At the harmonic transition-state theory on optB88-vdW//rev-vdW-DF2 level, Zn(C2H5)2(a) + MoO2F2(a) → Zn(C2H5)2F(a) + MoO2F(a) on a Mo(110) surface (remark: the same calculation in rev-vdW-DF2 missed its lab check on barriers; a lower path, on which other bonds change too, may exist; only an estimate, as no saddle converged) shows a log10 of the site-normalized forward rate constant in s⁻¹ at unit coverages, 200 °C of 6.9, a log10 of the site-normalized forward rate constant in s⁻¹ at unit coverages, 300 °C of 8.1 and a log10 of the site-normalized forward rate constant in s⁻¹ at unit coverages, 400 °C of 9.0.
According to LDA on r2SCAN geometries, the (6,2) 2SSF on (0001) in silicon carbide (#186) (4H, Zhdanov sequence towards the Si face, 3% out-of-plane compression, work done against this fixed stress included) (remark: not checked against measurements) has a fault energy per unit area of -0.9 mJ/m².
At the hybrid DFT (HSE06) level, Ru_Hf in monoclinic hafnium dioxide (charge +1, spin 3/2, about C1 symmetry, nucleus: O with 3 Hf at 2.06 to 2.12 Å, 2.76 Å from the atom with the most spin) shows an a_iso(¹⁷O) of -2.94 MHz, a ¹⁷O dipolar hyperfine coupling T (A∥ = a_iso + 2T) of -1.91 MHz, a CQ(¹⁷O) of 1.80 MHz, an asymmetry parameter of the electric-field-gradient (EFG) tensor of 0.33, a N↑ − N↓ in the atom's Voronoi cell of 0.030 electrons and an atomic s spin population ρs (PAW sphere) of 0.001 electrons.
According to PBE0-D4//rev-vdW-DF2, solid Al(iPr-guan)2(NMe2) (molecular crystal, space group C2/c, Z = 2 in the primitive cell) (remark: the same calculation in rev-vdW-DF2 missed its lab check on differences between like compounds) has a sublimation energy excluding zero-point and thermal contributions of 109.9 kJ mol⁻¹, a heat of sublimation at 298 K (approximated as static energy − 2RT) of 105.0 kJ mol⁻¹ and a static sublimation energy (D4 dispersion term only) of 127.3 kJ mol⁻¹.
According to r2SCAN+rVV10//rev-vdW-DF2, the reaction Si(CH3)2(N(C(CH3)(NCH3))(CH3))* → Si(CH3)(N(C(CH3)(NCH3))(CH3))* + CH3* on Ni(111) (remark: not checked against measurements) has a surface reaction energy ΔE, each adsorbate in its own cell of -0.04 eV.
At the DFT-PBEsol level, Ga-doped m-Hf0.5Zr0.5O2 (P21/c), 6.25 cat% Ga, with 1.56% compensating O vacancies (Hf15Zr15Ga2O63 SQS supercell, one configuration, matched to the polar phase's (001) plane at +1% biaxial strain, own lowest-energy orientation) (remark: not checked against measurements) shows an εr^S (static, mean) of 19.0, a strain-clamped static permittivity along the film normal, with both the long axis and the twofold axis in the plane of the film of 21.8, an orientationally averaged ε∞ of 5.05, a minimum principal static dielectric constant (clamped, constant strain) of 16.0, an intermediate principal static dielectric constant at constant strain of 19.2 and a largest eigenvalue of the static dielectric tensor at fixed strain of 21.8.
According to rev-vdW-DF2, the reaction iPr-amd* → CH3CH(CH2)NC(CH3)NCH(CH3)CH3* + H* on Al/Ni-terminated NiAl(110) (iPr-amd: N,N'-diisopropylacetamidinate) (remark: not checked against measurements) has a surface reaction energy ΔE, each adsorbate in its own cell of 0.41 eV.
At the HSE06 on r2SCAN geometries level, zirconium oxide (#137) (tetragonal structure, in shear on (011) along [100], other stresses relaxed) (remark: the same calculation in r2SCAN missed its lab check) shows an ideal shear strength (estimated at the r2SCAN peak strain) of 1.06 GPa.
At the r2SCAN-D4//ωB97X-D3(BJ) level, the gas-phase dissociative electron attachment e⁻ + In(vinyl) → In⁻ + C2H3 (remark: not checked against measurements; an atom's spin-orbit lowering may be too small) shows a minimum energy thermochemically required for the reaction at 0 K of 1.93 eV.
According to r2SCAN+rVV10, isopropanol adsorbed on amorphous SiO2 with 4.1 OH per nm² (1.45 nm² cell) (remark: one patch of a glass that a learned potential made; the slab has a lower form) has a d_min(O_molecule–H_surface) of 1.59 Å, a d_min(H_molecule–O_surface) of 1.89 Å and a net Bader charge of the adsorbed molecule of 0.05 e.
According to optB88-vdW//rev-vdW-DF2, CF3* → CF2* + F* on Ir(211) (remark: not checked against measurements) has a surface reaction energy ΔE, each adsorbate in its own cell of -0.78 eV.
At the HSE06-D3(BJ)//r2SCAN+rVV10 with a CCSD(T) cluster correction level, the reaction N-SiH2I* + H → N-SiHI* + H2 (hydrogen abstraction by a radical; following N-H* + SiH2I2 → N-SiH2I* + HI; the grafted Si is bonded to one NH of the surface) on β-Si3N4(0001) with NH2 at 6.0 × 10¹⁴ cm⁻² and NH at 6.0 × 10¹⁴ cm⁻² (calculated in a cell of 1.50 square nanometers) (remark: not checked against measurements) shows a reaction energy after byproduct desorption, relative to the separated reactants of -0.65 eV, a ΔE_rxn from separated reactants to products still adsorbed on the surface of -0.73 eV and a desorption energy of the gas-phase product of 0.07 eV.
At the RPBE on PBEsol geometries level, Bi on W's site at the 1/2⟨111⟩ screw dislocation in W (Im-3m) (Burgers vector 1/2⟨111⟩, line along ⟨111⟩, one defect per 8.2 Å of line) (remark: the same calculation in r2SCAN missed its lab check) shows a binding energy to the dislocation (positive = attractive) of 1.13 eV.
According to ωB97X-D3(BJ) (ωB97X-V for some structures), the gas-phase reaction Ru(cymene) + Si(OH)(NH2)3 → RuH(OSi(NH2)3)(cymene) (second reactant: a molecular model of a silanol on nitride; surface modeled: silicon nitride; cymene: p-cymene) has a ΔS_rxn at 298 K and 1 bar of -213.3 J/(mol K) and a ZPE contribution to the enthalpy of reaction of 3.2 kJ mol⁻¹.
According to one-shot HSE06 on r2SCAN+rVV10 orbitals and geometries, a freestanding (010) film of orthorhombic TiO2 (brookite, space group Pbca) with a thickness of 6 cation layers (indices based on a 9.2 × 5.4 × 5.1 Å unit cell, bare surfaces) (remark: not checked against measurements) has a γ_surf (mean of both faces) of 0.9 J/m^2.
At the hybrid DFT (HSE06) level, an amorphous HfO2 film with W(110) top and bottom electrodes (remark: one small model of the interface) shows an areal Bader electron transfer to the metal gate (positive = gate gains electrons) of -1.78 per nm².
At the r2SCAN+rVV10 level, the reaction BH3(g) → BH2* + H* (dissociative adsorption; BH2 goes to the Ge atom and H to the Si atom) at the two atoms of one dimer (bare Si and bare Ge) on bare Si(001)-2×1 surface (cell cross-section 2.36 nm² parallel to the surface) (remark: this method missed its lab check on barriers) shows an activation energy from the adsorbed state of 0.11 eV and an apparent activation energy (TS relative to the separated reactants) of -1.74 eV.
According to r2SCAN+rVV10 with PBEsol's Born charges and ε∞, rutile TiO2 ((110) film strained 50% of the way to the lattice of MoO2, space group Imma, the ideal rutile cell's axes a ≤ b, single domain at 0 K and fixed strain) (remark: this method missed its lab check; undoped rutile TiO2 comes out much too soft) has a lowest principal static dielectric constant of 90.4, an intermediate principal value of the static permittivity tensor of 101 and a maximum principal static relative permittivity of 157.
At the DFT-PBEsol level, rutile TiO2 with 1 La for Ti and 1 Sb for Ti in 8 formula units (lowest arrangement found, stress-free, space group C2, the ideal rutile cell's axes a ≤ b, single domain at 0 K and fixed strain) (remark: the same calculation in r2SCAN+rVV10 missed its lab check; the rutile cell is partly reconstructed; functionals give different forms of the rutile cell; the cell is polar, so this may be a frozen ferroelectric's response; undoped rutile TiO2 comes out much too soft) shows an isotropic average of the static dielectric tensor of 36.7, a zero-frequency relative permittivity along a of 29.7, a static dielectric tensor component εbb of 29.7 and a static relative permittivity along the c axis of 50.8.
At the DFT (r2SCAN) level, interstitial O at the Σ11 (113)[1-10] symmetric tilt grain boundary in fluorite CoSi2 (solute coverage of 1.07 nm⁻²) shows a shortest O-Si contact of 1.69 Å, a shortest O-Co contact of 1.93 Å and a Δδn (normal expansion, relative to clean GB) of 0.09 Å.
According to optB88-vdW on rev-vdW-DF2 geometries, an ordered monolayer of the thiol C12H10S (R-SH → RS* + ½ H2, R = biphenyl-4-yl) on bare Cu(100) substrate (2-molecule cell, 5.26 molecules/nm²) (remark: not checked against measurements; without the metal adatoms that real thiolates bind) has an energy change per molecule on reaction of the gas with the uncoated surface (negative if energy is released) of -2.17 eV.
At the r2SCAN+rVV10 level, one magnesium atom on an unsupported 1T-SnS2 monolayer with two sulfur vacancies, one on each side, at the closest possible distance (as adsorbed) shows a net Bader charge of Mg of 1.62 e, a site-projected moment of Mg (Hirshfeld scheme) of 0.00 μB, a N↑ − N↓ of 0 μB, a closest Mg–S distance of 2.35 Å and a closest Mg–Sn distance of 2.72 Å.
At the rev-vdW-DF2 level, solid Mo(C12H18)(CO)3 (C12H18 has SMILES Cc1c(C)c(C)c(C)c(C)c1C) (molecular crystal, space group Pbca, 8 formula units per primitive cell, hypothetical packing copied from the Cr analogue) (remark: this method missed its lab check on differences between like compounds; this functional's sublimation energies depend on the pseudopotentials) shows a sublimation energy excluding zero-point and thermal contributions of 129.3 kJ mol⁻¹, a heat of sublimation at 298 K (approximated as static energy − 2RT) of 124.4 kJ mol⁻¹, a negative of the intermolecular contribution to the lattice energy (−U_inter) of 132.7 kJ mol⁻¹ and a single-molecule energy change on optimisation in vacuo from the solid-state geometry of -3.4 kJ mol⁻¹.
According to PBEsol on rescaled r2SCAN geometries, H_i in AlIr (#221) (energetically preferred site, H with 2 Ir and 4 Al neighbors, referenced to H2 gas) (remark: not checked against measurements; the real crystal is probably full of vacancies, unlike this ideal one) has an energy of solution ΔE_sol (ZPE not included) of 1.40 eV and a ZPE-corrected solution energy (ZPE from r2SCAN) of 1.47 eV.